Computed values

## Ba$_{2}$O$_{9}$Sn$_{2}$SrTi (space group P$\bar{3}$m1)
AM05 results
theoretical energy gap: 2.83 eV